Relaxed structures from a DFT study of a Si vacancy near the interface of SiO2 on Si(111)

They can include metastable forms and reference structures, such as a clean host or a free molecule. Learned potentials proposed many of the starting structures, and made any amorphous part.

A periodic cell (H6O85Si181, charge -1, net moment 1 μB), relaxed in r2SCAN:
272
Lattice="11.5491 0 0 0 13.3358 0 -0.2515 0.7446 30.4363" pbc="T T T"
Si 7.564 0.178 0.648
Si 9.498 3.593 0.57
Si 11.394 0.273 0.718
Si 9.553 10.239 0.677
Si 1.809 10.252 0.726
Si 5.572 10.312 0.693
Si 3.74 0.37 0.787
Si 1.902 3.429 0.765
Si 5.621 3.574 0.812
Si 3.681 6.889 0.771
Si 11.527 6.862 0.756
Si 7.581 6.813 0.869
Si 7.556 9.135 1.343
Si 7.594 2.437 1.387
Si 1.807 12.502 1.439
Si 11.407 2.495 1.49
Si 9.57 5.761 1.536
Si 3.712 9.124 1.516
Si 11.451 9.107 1.496
Si 5.63 12.499 1.514
Si 9.496 12.45 1.479
Si 1.812 5.677 1.58
Si 5.605 5.789 1.582
Si 3.771 2.478 1.764
Si 7.599 2.444 3.775
Si 7.582 9.12 3.75
Si 11.435 9.114 3.85
Si 1.803 12.483 3.818
Si 9.498 12.461 3.833
Si 11.389 2.473 3.884
Si 9.521 5.745 3.903
Si 5.618 5.785 3.915
Si 3.73 9.112 3.866
Si 5.647 12.47 3.865
Si 1.724 5.701 3.984
Si 3.738 2.464 4.053
Si 7.563 4.653 4.634
Si 1.8 7.979 4.631
Si 5.675 8.023 4.627
Si 9.499 8.004 4.609
Si 7.581 11.327 4.591
Si 3.715 11.352 4.629
Si 11.43 11.354 4.607
Si 1.768 1.349 4.676
Si 5.696 1.345 4.671
Si 9.481 1.335 4.658
Si 3.705 4.698 4.74
Si 11.311 4.599 4.922
Si 7.608 11.344 6.949
Si 5.693 1.345 7.014
Si 1.78 1.352 7.035
Si 9.437 1.575 7.003
Si 7.74 4.52 6.977
Si 1.83 8.011 6.98
Si 5.729 8 6.983
Si 9.529 8.006 6.984
Si 3.747 11.351 6.989
Si 11.433 11.406 6.966
Si 3.737 4.704 7.056
Si 11.246 4.571 7.42
Si 7.644 0.237 7.712
Si 11.338 0.317 7.747
Si 5.719 3.598 7.717
Si 7.64 6.801 7.731
Si 5.697 10.236 7.749
Si 9.537 10.246 7.75
Si 1.801 10.252 7.744
Si 3.745 0.249 7.77
Si 1.81 3.583 7.828
Si 3.778 6.935 7.77
Si 11.462 6.905 7.804
Si 9.861 3.768 9.649
Si 5.828 3.621 10.049
Si -0.07 0.292 10.102
Si 3.817 0.285 10.134
Si 7.683 0.296 10.056
Si 7.685 6.937 10.095
Si 0 7.015 10.145
Si 3.833 6.96 10.115
Si 1.869 10.286 10.095
Si 5.75 10.296 10.104
Si 9.586 10.298 10.116
Si 1.971 3.604 10.154
Si 7.873 2.586 10.619
Si -0.019 2.546 10.812
Si 9.648 5.841 10.816
Si 3.92 2.531 10.879
Si 1.917 5.845 10.908
Si 5.752 5.825 10.882
Si 3.808 9.193 10.864
Si 7.673 9.172 10.886
Si 1.866 12.503 10.86
Si 5.764 12.524 10.896
Si 9.56 12.518 10.929
Si -0.043 9.209 10.953
Si 7.79 2.532 13.043
Si -0.034 2.531 13.167
Si 3.892 2.562 13.216
Si 5.742 5.821 13.242
Si 9.642 5.847 13.176
Si 3.807 9.192 13.204
Si 7.683 9.189 13.25
Si 1.868 12.479 13.208
Si 1.934 5.847 13.267
Si -0.054 9.173 13.321
Si 5.758 12.518 13.261
Si 9.544 12.52 13.303
Si 1.935 1.411 13.8
Si 5.838 1.454 13.917
Si 7.726 4.72 13.885
Si 5.738 8.07 13.928
Si -0.003 4.731 14.005
Si 1.913 8.07 14.045
Si 3.812 11.401 14.01
Si 9.624 1.431 14.057
Si 9.557 8.03 14.093
Si -0.082 11.41 14.06
Si 3.827 4.75 14.166
Si 7.634 11.38 14.159
Si 1.966 1.384 16.088
Si 7.743 4.686 16.207
Si 5.728 8.071 16.247
Si 5.805 1.456 16.275
Si 0.025 4.74 16.358
Si 1.924 8.073 16.401
Si 3.78 11.387 16.364
Si 11.408 11.392 16.418
Si 9.647 1.445 16.461
Si 9.514 7.969 16.495
Si 3.82 4.753 16.616
Si 7.586 11.357 16.587
Si 3.868 13.648 16.962
Si 0.106 13.653 17.034
Si 1.855 3.475 17.145
Si 5.856 3.667 17.126
Si 7.486 6.814 17.129
Si 1.804 10.314 17.095
Si 7.659 13.671 17.145
Si 9.656 3.708 17.22
Si -0.003 6.959 17.154
Si 3.891 7.071 17.293
Si 5.592 10.183 17.265
Si 9.52 10.183 17.292
H 3.857 13.749 18.443
O 0.557 0.484 18.626
O 1.566 3.01 18.727
O 6.199 3.885 18.742
O 6.949 6.484 18.686
O 1.677 10.35 18.732
O 7.466 0.555 18.774
O 9.76 3.931 18.867
O 4.17 7.456 18.903
O 5.281 9.868 18.884
O 9.56 9.95 18.944
Si 1.216 1.649 19.537
Si 0.2 6.851 19.483
Si 6.598 5.191 19.628
Si 4.57 8.741 19.842
H 1.245 5.869 19.86
O 10.291 6.299 20.037
O 0.633 8.311 20.109
Si 1.646 9.589 20.148
O 7.987 11.686 20.071
Si 8.042 13.295 20.144
Si 9.555 4.848 20.2
O 2.543 1.083 20.27
Si 8.918 10.396 20.359
O 9.554 13.8 20.361
O 7.961 4.939 20.462
O 3.175 9.213 20.516
O 5.339 5.389 20.646
O 0.144 1.928 20.713
O 5.56 8.488 21.124
O 8.015 9.258 21.064
O 1.149 10.665 21.24
Si 10.662 0.914 21.438
O 10.077 10.758 21.405
O 7.191 13.804 21.387
O 10.167 4.182 21.522
O 4.759 1.39 21.558
Si 3.16 1.452 21.708
O -0.12 12.924 21.949
Si 6.728 9.167 22.044
Si -0.098 11.31 22.019
O 2.698 2.945 22.148
Si 5.192 5.516 22.255
Si 6.034 0.879 22.393
O 1.378 6.775 22.595
O 6.308 10.636 22.585
O 10.041 1.801 22.652
O 6.629 6.102 22.685
O 3.935 6.44 22.735
Si 10.438 3.37 22.878
O 2.643 13.759 22.86
O 5.113 4.099 23.034
H 0.587 7.166 22.97
O 0.423 3.475 23.29
O 5.588 12.985 23.311
O 6.607 2.013 23.375
Si 1.991 3.385 23.545
O 7.094 8.415 23.455
Si 2.561 6.328 23.614
O -0.005 10.84 23.551
Si 6.037 11.559 23.88
Si 6.999 6.902 24.024
Si 5.97 3.278 24.128
O 9.659 4.03 24.115
O 2.494 4.794 24.093
Si 2.259 0.688 24.422
O 2.333 2.279 24.673
O 8.395 6.338 24.652
O 0.738 13.585 24.692
O 7.186 4.075 24.798
O 4.807 11.035 24.781
O 2.286 10.855 24.941
O 7.328 11.716 24.859
H 9.848 13.065 24.888
O 2.374 7.146 25.011
Si 0.704 10.563 24.965
Si 8.611 4.767 25.07
O 5.764 6.634 25.065
O 4.986 2.855 25.338
O 0.562 9 25.296
O 3.296 13.223 25.369
Si 3.537 11.634 25.581
Si 11.094 13.04 25.649
Si 1.46 7.922 26.1
O 0 11.525 26.057
Si 7.52 11.929 26.459
O 9.046 4.635 26.619
Si 5.699 6.261 26.652
O 7.485 13.496 26.846
Si 5.048 3.237 26.914
O 8.924 11.252 26.902
O 5.761 4.692 27.022
O 0.342 7.105 26.967
O 10.928 13.937 26.97
O 7.01 7.01 27.18
O 2.454 8.585 27.196
O 6.345 11.179 27.249
O 3.752 11.394 27.168
O 4.332 6.784 27.303
O 3.594 3.302 27.59
O 5.879 2.097 27.686
O 8.444 2.388 27.806
O 10.895 3.136 27.776
O 10.624 9.338 27.811
O 1.532 1.759 27.929
Si 9.38 3.689 27.896
Si 7.263 1.32 27.954
Si 4.999 10.796 28.022
Si -0.067 1.65 28.055
O 9.457 7.013 28.068
Si 10.898 7.747 28.088
Si 3.711 8.052 28.072
O 4.849 9.192 28.12
Si 9.301 10.238 28.106
Si 7.963 7.586 28.315
O 8.063 9.199 28.283
Si 2.653 2.624 28.709
O 9.196 4.41 29.337
O 7.259 14.037 29.441
O 11.04 1.106 29.507
O 9.459 11.09 29.463
O 5.062 11.368 29.519
O 3.487 1.565 29.62
O 1.939 3.797 29.596
O -0.021 7.555 29.555
O 3.272 7.623 29.555
O 7.295 7.156 29.701
H 1.573 10.953 29.668
H 5.192 4.336 29.767

A periodic cell (H6O85Si181, charge -1, net moment 1 μB), relaxed in r2SCAN:
272
Lattice="11.5491 0 0 0 13.3358 0 -0.2515 0.7446 30.4363" pbc="T T T"
Si 9.574 3.604 0.569
Si 7.649 0.192 0.669
Si 11.471 0.267 0.699
Si 0.065 6.871 0.748
Si 1.892 10.244 0.724
Si 9.616 10.248 0.681
Si 5.639 10.318 0.695
Si 3.815 0.37 0.782
Si 1.992 3.434 0.757
Si 5.721 3.584 0.844
Si 3.811 6.9 0.785
Si 7.654 6.831 0.873
Si 7.689 2.449 1.433
Si 7.623 9.149 1.362
Si 1.884 12.495 1.43
Si 11.493 2.49 1.452
Si 1.935 5.697 1.512
Si 9.644 5.777 1.513
Si 3.794 9.129 1.538
Si 11.522 9.111 1.483
Si 5.708 12.507 1.514
Si 9.576 12.458 1.496
Si 5.727 5.783 1.659
Si 3.86 2.48 1.76
Si 7.702 2.453 3.833
Si 11.516 2.468 3.832
Si 7.657 9.136 3.771
Si 11.512 9.103 3.835
Si 1.889 12.467 3.808
Si 1.926 5.742 3.88
Si 9.637 5.764 3.878
Si 3.819 9.115 3.885
Si 5.731 12.478 3.871
Si 9.588 12.463 3.855
Si 3.843 2.463 4.05
Si 5.797 5.767 4.005
Si 1.884 7.986 4.627
Si 9.571 8.01 4.613
Si -0.034 11.333 4.598
Si 7.658 11.344 4.622
Si 3.801 11.353 4.641
Si 1.873 1.333 4.659
Si 5.79 1.345 4.697
Si 9.606 1.353 4.652
Si -0.011 4.659 4.687
Si 3.848 4.696 4.742
Si 5.762 8.025 4.662
Si 7.765 4.63 4.777
Si -0.035 11.305 6.949
Si 1.879 1.331 7.013
Si 5.783 1.345 7.041
Si 9.627 1.346 7.023
Si 0.012 4.649 7.042
Si 1.884 7.985 6.983
Si 5.77 8.01 7.017
Si 9.578 8 6.988
Si 3.808 11.347 7.002
Si 7.665 11.352 6.988
Si 3.898 4.691 7.059
Si 7.866 4.584 7.216
Si 3.822 0.24 7.787
Si 7.694 0.232 7.809
Si 1.963 3.577 7.763
Si 5.822 3.57 7.823
Si -0.045 6.889 7.787
Si 3.821 6.918 7.787
Si 7.68 6.871 7.827
Si 1.873 10.209 7.753
Si 5.742 10.242 7.787
Si 9.579 10.228 7.77
Si -0.041 13.501 7.752
Si 9.866 3.42 8.161
Si 11.412 0.292 10.09
Si 1.791 3.589 10.09
Si 3.754 6.941 10.13
Si 11.399 6.877 10.146
Si 1.796 10.253 10.104
Si 5.698 10.287 10.142
Si 9.537 10.273 10.137
Si 3.767 0.273 10.152
Si 7.634 0.353 10.158
Si 5.733 3.583 10.157
Si 7.63 6.916 10.185
Si 11.175 2.644 10.445
Si 3.757 2.529 10.876
Si 7.773 2.633 10.856
Si 9.489 5.667 10.883
Si 1.822 5.813 10.885
Si 5.664 5.815 10.913
Si 11.428 9.118 10.936
Si 3.745 9.177 10.873
Si 7.617 9.162 10.928
Si 1.801 12.493 10.856
Si 5.716 12.519 10.927
Si 9.503 12.503 10.935
Si 11.274 2.585 12.932
Si 7.578 2.496 13.182
Si 3.733 2.556 13.214
Si 1.821 5.826 13.247
Si 9.512 5.87 13.206
Si 3.717 9.181 13.211
Si 1.774 12.487 13.196
Si 5.642 5.818 13.272
Si 11.405 9.147 13.314
Si 7.599 9.197 13.286
Si 5.666 12.516 13.292
Si 9.465 12.518 13.31
Si 1.716 1.454 13.68
Si 7.614 4.714 13.941
Si 5.649 8.07 13.949
Si 5.647 1.434 14.005
Si 9.503 1.438 14.04
Si 11.415 4.718 13.958
Si 1.822 8.047 14.036
Si 3.715 11.394 14.004
Si 11.386 11.394 14.044
Si 9.461 8.038 14.136
Si 3.712 4.746 14.161
Si 7.551 11.387 14.183
Si 1.802 1.405 15.987
Si 5.65 1.435 16.348
Si -0.08 4.716 16.32
Si 7.639 4.684 16.252
Si 5.645 8.069 16.267
Si 9.553 1.436 16.448
Si 1.837 8.051 16.393
Si 3.684 11.374 16.353
Si 11.334 11.384 16.404
Si 9.429 7.973 16.532
Si 3.719 4.751 16.607
Si 7.508 11.354 16.611
Si 3.681 13.642 16.92
Si 0.012 13.649 17.024
Si 1.758 3.471 17.106
Si 5.744 3.661 17.149
Si -0.087 6.93 17.139
Si 1.72 10.291 17.084
Si 7.558 13.671 17.145
Si 9.566 3.691 17.217
Si 7.401 6.816 17.167
Si 3.806 7.066 17.303
Si 5.505 10.187 17.275
Si 9.458 10.191 17.312
H 3.535 13.729 18.391
O 0.528 0.468 18.601
O 1.508 2.996 18.691
O 6.868 6.491 18.727
O 1.62 10.315 18.723
O 7.425 0.565 18.78
O 6.077 3.891 18.765
O 9.707 3.901 18.865
O 4.098 7.449 18.914
O 5.193 9.872 18.894
O 9.557 9.992 18.968
Si 1.181 1.638 19.512
Si 0.124 6.818 19.468
Si 6.52 5.182 19.646
H 1.158 5.833 19.865
Si 4.5 8.736 19.854
O 10.208 6.281 20.022
O 0.565 8.277 20.091
Si 1.575 9.556 20.138
O 7.936 11.686 20.079
Si 8.018 13.295 20.136
Si 9.488 4.823 20.191
O 2.518 1.103 20.256
O 9.542 13.77 20.336
Si 8.878 10.406 20.374
O 7.894 4.895 20.452
O 3.101 9.191 20.533
O 0.115 1.911 20.695
O 5.28 5.385 20.685
O 7.964 9.249 21.034
O 5.502 8.504 21.136
O 1.065 10.633 21.222
Si 10.636 0.897 21.422
O 7.2 13.823 21.392
O 4.759 1.401 21.532
O 10.115 4.172 21.516
O 9.999 10.761 21.468
Si 3.159 1.476 21.681
Si 6.694 9.169 22.036
Si -0.146 11.299 22.033
O -0.147 12.913 21.951
O 2.717 2.977 22.121
Si 5.178 5.525 22.291
Si 6.03 0.899 22.379
O 10.005 1.785 22.631
O 1.395 6.885 22.609
O 6.307 10.642 22.596
O 6.637 6.092 22.678
O 3.942 6.47 22.778
O 2.65 13.789 22.842
Si 10.421 3.35 22.856
H 0.609 7.288 22.981
O 5.094 4.125 23.101
O 0.417 3.426 23.228
O 5.592 13.005 23.304
O 6.607 2.039 23.353
O 7.091 8.412 23.438
Si 1.982 3.403 23.508
Si 2.551 6.372 23.625
O 0.002 10.843 23.567
Si 6.051 11.584 23.88
Si 7.026 6.899 24.007
Si 5.991 3.285 24.147
O 9.69 4.016 24.121
O 2.423 4.83 24.058
Si 2.276 0.721 24.404
O 2.353 2.314 24.648
O 8.428 6.338 24.628
O 0.756 13.614 24.676
O 7.221 4.074 24.807
O 4.83 11.068 24.797
O 2.309 10.888 24.948
O 7.349 11.753 24.852
H 9.867 13.083 24.88
O 2.393 7.16 25.042
Si 0.728 10.589 24.976
Si 8.646 4.771 25.065
O 5.806 6.626 25.063
O 0.599 9.031 25.33
O 5.042 2.829 25.371
O 3.311 13.26 25.358
Si 3.556 11.674 25.585
Si 11.117 13.071 25.636
Si 1.482 7.937 26.127
O 0.028 11.562 26.063
Si 7.556 11.964 26.45
O 9.101 4.662 26.615
Si 5.744 6.261 26.647
O 7.541 13.529 26.849
Si 5.107 3.237 26.936
O 8.953 11.273 26.897
O 10.953 13.984 26.946
O 5.811 4.696 27.033
O 0.344 7.116 26.964
O 7.049 7.021 27.178
O 2.47 8.57 27.248
O 3.776 11.443 27.176
O 4.37 6.788 27.279
O 6.376 11.239 27.252
O 3.647 3.303 27.595
O 5.936 2.114 27.736
O 8.502 2.414 27.787
O 10.951 3.163 27.805
O 10.646 9.357 27.821
O 1.578 1.762 27.926
Si 9.434 3.716 27.893
Si 7.33 1.344 27.968
Si -0.023 1.665 28.049
O 4.903 9.218 28.034
Si 5.031 10.825 28.005
O 9.479 7.036 28.111
Si 10.921 7.766 28.096
Si 3.781 8.063 28.058
Si 9.324 10.262 28.105
Si 7.981 7.613 28.321
O 8.082 9.226 28.275
Si 2.708 2.615 28.705
O 9.231 4.425 29.34
O 7.36 0.735 29.46
O 11.093 1.08 29.49
O 0.041 7.57 29.544
O 9.485 11.111 29.465
O 5.096 11.347 29.522
O 3.541 1.554 29.614
O 2.011 3.794 29.591
O 3.455 7.643 29.571
O 7.292 7.199 29.703
H 1.668 10.933 29.667
H 5.32 4.372 29.797

A periodic cell (H6O85Si181), relaxed in r2SCAN:
272
Lattice="11.5491 0 0 0 13.3358 0 -0.2515 0.7446 30.4363" pbc="T T T"
Si 9.576 3.606 0.563
Si 7.652 0.19 0.664
Si 11.473 0.264 0.691
Si 1.996 3.434 0.746
Si 0.067 6.873 0.742
Si 1.891 10.244 0.72
Si 9.615 10.247 0.677
Si 5.636 10.318 0.692
Si 3.817 0.37 0.776
Si 5.725 3.586 0.837
Si 3.812 6.903 0.778
Si 7.655 6.835 0.87
Si 7.692 2.449 1.422
Si 11.498 2.489 1.437
Si 7.621 9.153 1.361
Si 1.887 12.494 1.423
Si 1.938 5.697 1.501
Si 9.646 5.78 1.504
Si 3.791 9.129 1.537
Si 11.521 9.111 1.479
Si 5.71 12.507 1.509
Si 9.579 12.457 1.491
Si 5.728 5.785 1.65
Si 3.864 2.481 1.751
Si -0.024 2.466 3.813
Si 7.706 2.452 3.821
Si 7.653 9.141 3.769
Si 11.509 9.103 3.83
Si 1.891 12.465 3.8
Si 9.591 12.461 3.847
Si 1.93 5.743 3.867
Si 9.639 5.767 3.867
Si 3.813 9.115 3.883
Si 5.731 12.479 3.867
Si 3.848 2.465 4.041
Si 5.796 5.772 3.994
Si 1.88 1.332 4.647
Si 9.616 1.354 4.63
Si 1.877 7.983 4.624
Si 9.567 8.012 4.607
Si -0.031 11.332 4.591
Si 3.801 11.352 4.637
Si 7.66 11.351 4.62
Si 5.794 1.346 4.689
Si -0.006 4.656 4.662
Si 3.85 4.697 4.731
Si 5.757 8.028 4.655
Si 7.764 4.632 4.753
Si -0.033 11.302 6.941
Si 1.89 1.328 7.001
Si 5.786 1.348 7.034
Si 9.645 1.342 6.997
Si 0.03 4.648 7.013
Si 3.901 4.699 7.047
Si 1.872 7.98 6.982
Si 5.76 8.017 7.009
Si 9.568 8.002 6.982
Si 3.807 11.344 6.999
Si 7.67 11.362 6.988
Si 7.864 4.59 7.187
Si 1.974 3.573 7.75
Si -0.028 13.498 7.743
Si 3.83 0.236 7.784
Si 7.71 0.254 7.798
Si 5.825 3.576 7.806
Si -0.063 6.875 7.78
Si 3.813 6.923 7.783
Si 7.666 6.872 7.812
Si 1.87 10.202 7.752
Si 9.579 10.23 7.766
Si 5.747 10.251 7.782
Si 9.876 3.427 8.1
Si 3.782 0.256 10.148
Si 11.453 0.257 10.083
Si 7.712 0.43 10.144
Si 1.832 3.586 10.077
Si 5.703 3.631 10.139
Si 11.33 6.776 10.135
Si 3.71 6.966 10.124
Si 1.773 10.21 10.102
Si 5.712 10.316 10.135
Si 9.531 10.272 10.131
Si 7.555 6.926 10.166
Si 11.267 2.587 10.47
Si 3.772 2.51 10.886
Si 7.738 2.76 10.934
Si 9.335 5.609 10.925
Si 1.797 5.803 10.892
Si 5.601 5.842 10.927
Si 11.387 9.06 10.941
Si 3.748 9.198 10.877
Si 7.614 9.171 10.935
Si 1.822 12.454 10.863
Si 9.531 12.51 10.944
Si 5.766 12.572 10.93
Si 11.299 2.57 12.948
Si 7.593 2.518 13.247
Si 3.739 2.559 13.222
Si 9.488 5.84 13.243
Si 3.713 9.182 13.215
Si 1.781 12.474 13.2
Si 1.81 5.825 13.253
Si 5.621 5.824 13.287
Si 11.396 9.132 13.315
Si 7.591 9.194 13.291
Si 5.68 12.518 13.292
Si 9.471 12.514 13.317
Si 1.733 1.438 13.691
Si 5.645 1.431 14.013
Si 7.584 4.728 13.998
Si 11.413 4.706 13.968
Si 1.819 8.044 14.04
Si 5.642 8.073 13.964
Si 3.725 11.394 14.008
Si 11.389 11.384 14.046
Si 9.523 1.433 14.055
Si 9.452 8.033 14.139
Si 3.699 4.746 14.178
Si 7.557 11.385 14.193
Si 1.81 1.4 15.996
Si -0.082 4.714 16.329
Si 7.633 4.685 16.297
Si 5.643 8.067 16.281
Si 5.658 1.438 16.356
Si 1.836 8.049 16.396
Si 3.691 11.373 16.356
Si 11.336 11.377 16.406
Si 9.562 1.433 16.462
Si 9.426 7.961 16.538
Si 3.713 4.75 16.623
Si 7.51 11.351 16.62
Si 3.69 13.64 16.925
Si 0.019 13.641 17.029
Si 1.755 3.466 17.113
Si -0.086 6.928 17.146
Si 1.725 10.289 17.085
Si 7.563 13.668 17.15
Si 5.737 3.66 17.173
Si 9.569 3.688 17.235
Si 7.394 6.817 17.194
Si 3.802 7.067 17.315
Si 5.506 10.185 17.287
Si 9.46 10.183 17.313
H 3.555 13.734 18.397
O 0.538 0.457 18.6
O 1.5 2.989 18.691
O 6.857 6.494 18.748
O 1.632 10.312 18.72
O 7.422 0.566 18.779
O 6.067 3.889 18.784
O 9.713 3.899 18.876
O 4.092 7.453 18.921
O 5.188 9.872 18.899
O 9.557 9.973 18.963
Si 1.18 1.631 19.519
Si 0.121 6.822 19.479
Si 6.515 5.18 19.669
H 1.154 5.836 19.874
Si 4.497 8.738 19.867
O 10.2 6.287 20.017
O 7.937 11.677 20.049
O 0.561 8.286 20.085
Si 1.575 9.562 20.142
Si 8.016 13.285 20.134
Si 9.491 4.825 20.203
O 2.52 1.101 20.254
O 9.541 13.76 20.325
Si 8.877 10.4 20.369
O 7.896 4.889 20.458
O 3.098 9.194 20.541
O 0.105 1.906 20.69
O 5.273 5.38 20.701
O 7.963 9.247 21.031
O 5.503 8.505 21.141
O 1.059 10.647 21.211
Si 10.624 0.896 21.421
O 7.198 13.803 21.391
O 4.762 1.397 21.524
O 10.131 4.186 21.523
O 9.996 10.768 21.458
Si 3.163 1.476 21.681
Si 6.696 9.172 22.041
Si -0.151 11.304 22.033
O -0.156 12.918 21.959
O 2.72 2.979 22.112
Si 5.172 5.525 22.309
Si 6.032 0.896 22.377
O 9.978 1.79 22.616
O 1.393 6.919 22.61
O 6.311 10.647 22.594
O 6.634 6.094 22.682
O 3.936 6.474 22.783
O 2.653 13.79 22.841
Si 10.419 3.345 22.859
H 0.61 7.321 22.989
O 5.087 4.128 23.122
O 0.417 3.379 23.228
O 6.614 2.045 23.335
O 5.591 13.009 23.309
O 7.096 8.414 23.44
Si 1.984 3.398 23.502
Si 2.541 6.381 23.623
O 0 10.835 23.561
Si 6.051 11.586 23.881
O 2.393 4.838 24.04
Si 7.028 6.901 24.01
Si 5.999 3.28 24.149
O 9.7 4.02 24.124
Si 2.285 0.726 24.405
O 2.376 2.32 24.644
O 8.431 6.34 24.628
O 0.762 13.627 24.678
O 7.229 4.071 24.805
O 4.831 11.065 24.796
O 2.308 10.891 24.941
O 7.349 11.755 24.852
H 9.872 13.091 24.867
O 2.393 7.157 25.046
Si 0.727 10.591 24.973
Si 8.652 4.773 25.065
O 5.808 6.629 25.064
O 0.599 9.033 25.331
O 5.064 2.804 25.376
O 3.317 13.26 25.357
Si 3.557 11.673 25.582
Si 11.119 13.077 25.628
Si 1.483 7.939 26.128
O 0.027 11.568 26.054
Si 7.556 11.971 26.449
O 9.106 4.665 26.616
Si 5.744 6.259 26.646
O 7.541 13.537 26.844
Si 5.113 3.23 26.936
O 8.954 11.281 26.898
O 10.946 13.986 26.941
O 5.809 4.692 27.027
O 0.345 7.119 26.966
O 7.053 7.011 27.18
O 2.473 8.573 27.247
O 3.774 11.44 27.174
O 4.373 6.786 27.284
O 6.378 11.25 27.258
O 3.648 3.296 27.586
O 5.938 2.118 27.756
O 8.505 2.417 27.793
O 10.955 3.164 27.812
O 10.646 9.361 27.82
O 1.577 1.756 27.924
Si 9.437 3.718 27.891
Si 7.333 1.346 27.968
Si -0.024 1.662 28.043
O 4.909 9.219 28.031
Si 5.031 10.826 28.001
O 9.481 7.039 28.12
Si 10.921 7.771 28.093
Si 3.785 8.066 28.053
Si 9.322 10.264 28.1
Si 7.982 7.616 28.317
O 8.08 9.229 28.269
Si 2.709 2.611 28.695
O 9.234 4.43 29.339
O 7.369 0.727 29.459
O 11.093 1.072 29.485
O 0.045 7.578 29.543
O 9.482 11.109 29.465
O 5.088 11.344 29.523
O 3.541 1.552 29.611
O 2.018 3.793 29.585
O 3.456 7.652 29.569
O 7.291 7.208 29.703
H 1.667 10.929 29.664
H 5.323 4.376 29.791
